Rh(acac)(cod) adsorbed on Rh(111) precovered with 10.2 Si per nm², 1.57 nm² cell, acac: acetylacetonate, cod: 1,5-cyclooctadiene by rev-vdW-DF2 (remark: a bond is so stretched that an adsorbate may be little more than its pieces; an adsorbed state may be short-lived) → net QTAIM charge on the adsorbate -2.27 e, work function change upon adsorption, ΔΦ -1.09 eV, highest adsorbate normal-mode frequency (harmonic approximation) 3091 cm⁻¹
NbCl5 adsorbed on fluorinated α-Al2O3(0001), with 15.3 bridging F per nm², coverage 0.73 per nm², intact by r2SCAN+rVV10 → net atoms-in-molecules (Bader) charge on the adsorbate 0.03 e, change in vacuum level on adsorption -0.19 eV
BCl₃ adsorbed on θ-TaN(0001) whose next N layer is fully replaced by NH, coverage 1.12 per nm², intact by r2SCAN+rVV10 (remark: an idealized termination; a bond of the surface opens) → net atoms-in-molecules (Bader) charge on the adsorbate 0.00 e, adsorption-induced work function change 2.38 eV
acetic acid adsorbed on aminated monoclinic HfO2(001), with 3.8 bridging NH2 and 3.8 bridging OH per nm², coverage 0.95 per nm², intact by r2SCAN+rVV10 (remark: the surface is metastable, as it has a lower form; at best metastable, as a reacted form is lower in r2SCAN+rVV10; a bond of the surface opens) → net atoms-in-molecules (Bader) charge on the adsorbate -0.35 e, change in vacuum level on adsorption -0.24 eV
SiH2(NHtBu)2 adsorbed on bare monoclinic ZrO2(-111), coverage 0.75 per nm², intact by r2SCAN+rVV10 → net atoms-in-molecules (Bader) charge on the adsorbate 0.21 e, change in vacuum level on adsorption -0.64 eV
Rh(CH3NC(CH2)NCH3)(CO)2 adsorbed on Si-terminated MnP-type RhSi(011) (axes b < a < c) by rev-vdW-DF2 → net QTAIM charge on the adsorbate -1.45 e, work-function difference between the surface with and without the adsorbate, one adsorbate per 1.58 nm² -0.18 eV, highest adsorbate normal-mode frequency (harmonic approximation) 3046 cm⁻¹
cyclo[C(CH₂CH₃)(SiH₂)CHCHCHCH]* on Si-terminated NiSi₂(111) by rev-vdW-DF2 → net QTAIM charge on the adsorbate -0.87 e, work-function difference between the surface with and without the adsorbate, one adsorbate per 1.15 nm² -0.52 eV, highest adsorbate normal-mode frequency (harmonic approximation) 3093 cm⁻¹
SF₄ on the bare NiAl(110) surface, coverage 1.08 per nm², intact by r2SCAN+rVV10 (remark: at best metastable, as a reacted form is lower in r2SCAN+rVV10) → net atoms-in-molecules (Bader) charge on the adsorbate -0.12 e, adsorption-induced work function change 0.19 eV